ScBeB (P6$_{3}$/mmc, no. 194) | r²SCAN | net magnetization 0.00 μ_B/atom
MgZr$_{2}$N (P6$_{3}$/mmc, no. 194) | r²SCAN+rVV10 | E$_{form}$ -1.01 eV atom⁻¹